DFT results

Formula	Symmetry	System	Theory	Average outward movement of the atoms coordinating the defect site [angstrom]	Greatest distance moved by any host atom [angstrom]
Cu2ZnSnS4	I-42m	neutral Zn-on-Sn antisite, 32-atom cell	DFT (PBE)	-0.108	0.111
InBP₂	No. 160	neutral B antisite on the P site (B_P) (3-fold site), 28 atoms/cell	DFT-LDA	-0.227	0.378
TiZr₃O₈	No. 121	neutral vacant Zr site (Vac_Zr) (8-fold site), 24 atoms/cell	DFT (PBE)	0.221	0.477
SnMg₂SiN₄	No. 82	neutral Mg antisite on the Si site (Mg_Si), 40 atoms/cell	DFT (PBE)	0.272	0.273
SnSi₅Ge₆	No. 156	neutral vacant Ge site (Vac_Ge) (site 5 of 6), 36 atoms/cell	DFT (PBEsol)	-0.415	0.831
Mo₃W₂N₅	No. 187	neutral vacant N site (Vac_N) (next to 6 Mo), 40 atoms/cell	DFT (PBEsol)	-0.014	0.100
MoWN₂	No. 194	neutral Mo antisite on the W site (Mo_W), 32 atoms/cell	DFT (PBEsol)	0.006	0.009
TiSrGeO₅	No. 14	neutral vacant O site (Vac_O) (site 4 of 5), 32 atoms/cell	DFT (PBEsol)	0.090	0.212
NiTiSi₂	No. 123	neutral vacant Ni site (Vac_Ni), 32 atoms/cell	DFT (PBE)	-0.005	0.314
AlAu₂Mg	No. 194	neutral vacant Al site (Vac_Al), 32 atoms/cell	DFT (PBE)	0.014	0.088
GeSi₃	No. 31	neutral vacant Ge site (Vac_Ge), biaxial ε∥ = +1.5% on (001), 32 atoms/cell	DFT (PBEsol)	-0.209	0.252
AlGa₃P₃As	No. 160	neutral vacant P site (Vac_P) (site 2 of 3), 32 atoms/cell	DFT (PBE)	-0.104	0.279